Computed values

r2SCAN+rVV10 predicts that a 2-atom Pt cluster on TiN(111), with a full layer of O in the places of the next N (lowest flat-lying form) (remark: an idealized termination) has a r_min(Pt-Pt) within the cluster of 2.45 Å, a shortest interatomic distance to O in the surface of 1.95 Å, a cluster charge by Bader (QTAIM) partitioning of 0.21 e, a μ_spin(cluster), Hirshfeld of 0.0 μ_B and an E_adh (vs. isolated cluster at its as-adsorbed geometry, positive if bound) of 1.74 eV.
r2SCAN+rVV10 gives Pt cluster with 6 atoms on a free-standing MoS2 single layer containing V_S at one in 16 top S sites (lowest heaped or upright form) a r_min(Pt-Pt) within the cluster of 2.55 Å, a shortest interatomic distance to S in the surface of 2.25 Å, a cluster charge by Bader (QTAIM) partitioning of -0.23 e, a μ_spin(cluster), Hirshfeld of 0.0 μ_B and an E_adh (vs. isolated cluster at its as-adsorbed geometry, positive if bound) of 9.08 eV.
r2SCAN+rVV10 predicts that the Pt_5 cluster on α-Al2O3(0001) hydroxylated with 15.3 bridging OH per nm² (lowest heaped or upright form) has a r_min(Pt-Pt) within the cluster of 2.39 Å, a shortest interatomic distance to O in the surface of 2.09 Å, a cluster charge by Bader (QTAIM) partitioning of -0.21 e, a μ_spin(cluster), Hirshfeld of 2.1 μ_B and an E_adh (vs. isolated cluster at its as-adsorbed geometry, positive if bound) of 3.64 eV.
r2SCAN+rVV10 gives Pt_5 on graphene (lowest flat-lying form) (remark: the flat form may be barely stable, or a saddle) a r_min(Pt-Pt) within the cluster of 2.49 Å, a shortest interatomic distance to C in the surface of 2.19 Å, a cluster charge by Bader (QTAIM) partitioning of 0.12 e, a μ_spin(cluster), Hirshfeld of 0.0 μ_B and an E_adh (vs. isolated cluster at its as-adsorbed geometry, positive if bound) of 1.34 eV.